Task: estimate the r2SCAN shifted to the HSE06 gap with spin–orbit coupling result for La3BiTe3 in R-3, no. 148.
Answer: refractive index at 589 nm (across c) 3.65 and refractive index at 589 nm (along c) 3.66

Q: What does r²SCAN give for NaCuSc2Se4 in Cmcm, no. 63?
A: The mean Bader basin volume (Na) is 9.7 Å³, the mean Bader basin volume (Cu) is 13.7 Å³, the mean Bader basin volume (Sc) is 10.9 Å³ and the mean Bader basin volume (Se) is 32.0 Å³.

Q: What does r²SCAN give for La12Ni6Al in Im-3, no. 204?
A: The nearest neighbours (Ni–Ni) is 2.57 Å, the nearest neighbours (La–Ni) is 2.76 Å and the nearest neighbours (La–Al) is 3.65 Å.

Task: estimate the r²SCAN result for Nb5Mn in P4/mmm, no. 123.
Answer: elastic constant (C11) 199 GPa, elastic constant (C12) 108 GPa, elastic constant (C13) 116 GPa, elastic constant (C33) 223 GPa, elastic constant (C44) 19.9 GPa and elastic constant (C66) 14.8 GPa